Simulation summary

| formula | symmetry | case | theory | remark | result | expt. |
|---|---|---|---|---|---|---|
| Pd3Fe | Pmmm | (110) slab, 4.5 Å thin film | DFT-PBE | - | workfunction 4.98 eV | - |
| GaAlAu | F-43m | (110) slab, 10.6 Å thin film | WC | - | electronic DOS in a window of about ±0.2 eV centered on the Fermi energy 0.324 states/eV per atom | - |
| ordered Mg0.5Zn0.5Se | R3m | neutral vacancy on the Zn sublattice (V_Zn), 28-atom supercell, elemental reference states | PET-OMat-S (machine-learned potential) | - | E_f 3.60 eV | - |
| molybdenum disulfide | Cm | - | PBE+D3(BJ) | - | computed bandgap energy 0.77 eV | - |
| K2Te | Fm-3m | (111) surface, 9.5 Å film | DFT-PBEsol | - | computed smallest direct gap 2.109 eV | - |
| ordered WGe0.75Si1.25 | Cm | Mo on the W site (Mo_W) (site 2 of 4), 1 of 12 replaced | PET-OMAD-S (machine-learned potential) | - | energy of substitution -0.60 eV | - |
| AgAu | R-3m | - | PW91 | - | electronic DOS in a window of about ±0.2 eV centered on the Fermi energy 0.279 states/eV per atom; avg. Fermi velocity vF 13.39 10⁵ m/s | - |
| Ti2VCN2 | P3m1 | (11-20) surface, 7.4 Å film | DFT-r2SCAN | - | workfunction 3.40 eV | - |
| CaF2 | Fm-3m | (111) surface, 6.4 Å film | WC | doubtful: it includes the strain energy of another functional's geometry | surface energy 0.43 J m-2 | surface energy = 0.45 J/m² (single crystal, (111) face, low temperature, cleavage) |
| AgScCs2Cl6 | Fm-3m | neutral vacancy on the Cl sublattice (V_Cl), supercell of 30 atoms | DFT-PBEsol | - | net spin magnetisation per cell 1.001 μ_B; largest atomic spin magnetic moment 0.224 μ_B | - |
| aluminum nitride | F-43m | (110) slab, 15.5 Å thin film | BLYP | doubtful: it includes the strain energy of another functional's geometry | surface energy 2.26 J m-2 | - |
| TiSc2SiO7 | Cm | - | DFT (LDA) | - | E_f -3.56 eV/atom | - |
| NbTaSc2O8 | Immm | - | RPBE | - | computed bandgap energy 2.35 eV | - |
| C49 titanium disilicide | - | (100) slab, 5.3 Å thin film | DFT-PBE | - | surface energy 2.05 J m-2 | - |
| Al2In2P3As | Pmm2 | - | DFT-HSE06 | - | computed bandgap energy 2.06 eV | - |
| TaSiC2 | P63mc | - | MACE-MPA-0 (machine-learned potential) | - | incompressibility 163 GPa | - |
| ordered Ge0.5Si0.5O2 | P21 | - | DFT-PBEsol | - | G_VRH 29.30 GPa; Young's modulus (Voigt–Reuss–Hill average) 54.41 GPa; Poisson's ratio (Voigt–Reuss–Hill average) -0.071; longitudinal sound velocity vl (polycrystalline) 4.214 km/s; shear sound speed (polycrystalline) 3.077 km/s; Debye temperature (elastic) 403.2 K | - |
| CuAg | P3m1 | (11-20) slab, 8.2 Å thin film | DFT (LDA) | - | workfunction 4.67 eV | - |
| Ti2ZrN3 | P-3m1 | - | DFT-PBEsol | - | E_f -1.91 eV/atom | - |
| Al2InAs3 | Imm2 | - | HSEsol | - | computed bandgap energy 1.60 eV | - |
| MoTiSi4 | P2/c | - | DFT-r2SCAN | - | electronic DOS in a window of about ±0.4 eV centered on the Fermi energy 0.366 states/eV per atom | - |
| AlGaCu | F-43m | neutral vacancy on the Cu sublattice (V_Cu), 24-atom supercell, elemental reference states | PET-MAD-S 1.6 (machine-learned potential) | - | E_f 1.23 eV | - |
| TaAsCl | R3m | sheet, 3 layers | DFT-PBE | - | electronic DOS in a window of about ±0.2 eV centered on the Fermi energy 0.514 states/eV per atom | - |
| MoSTe | - | Se substituting for S in a sheet, 1 in 12 | DFT-PBE | - | length of lattice vector a 3.367 angstrom; thickness excluding van der Waals radii 3.566 angstrom; average bond length at the dopant site (3 nearest neighbors) 2.570 angstrom; relative variation of the area per atom 0.323 % | - |
| NbTaLi2O6 | R3 | - | PBE0 | - | computed widest band gap in the vicinity of the Fermi level 5.753 eV; computed energy gap between occupied and unoccupied states 5.753 eV | - |
| Ga7Al7Sb2As12 | P1 | close pair | LAK | doubtful: it includes the strain energy of another functional's geometry | E_int of the pair (< 0 for attraction) 0.069 eV | - |
| trirutile-type magnesium tantalate | - | (001) slab, 4.6 Å thin film | DFT-PBE | - | E_vac − E_CBM 5.56 eV | - |
| InGaSe2 | R3m | sheet, 3 layers | PBE+D3(BJ) | - | energy of cleavage 0.32 J m-2 | - |
| SnPb2O3 | P21/m | sheet, 2-layer slab | rev-vdW-DF2 | - | mean NN distance 2.256 angstrom; thickness excluding van der Waals radii 7.616 angstrom; mean layer spacing 5.093 angstrom | - |
| manganese diselenide | Pa-3 | (001) slab, 11.6 Å thin film | DFT-r2SCAN | not the ground state; doubtful | workfunction 4.85 eV | - |
| rocksalt cesium chloride | Fm-3m | - | DFT-r2SCAN | - | length of lattice vector a 7.004 angstrom | a = 7.11 Å (β (B1, rock-salt), high-temperature phase, above 730 K) |
| ordered Sr0.5Ba0.5H2 | P4/mmm | (101) slab, 7.1 Å thin film | PET-OMat-S (machine-learned potential) | - | surface energy 0.25 J m-2 | - |